Computed values

As2GaAlN4 (P3m1, trigonal)
functional: WC
remark: doubtful: it includes the strain energy of another functional's geometry
heat of formation: 0.00 eV per atom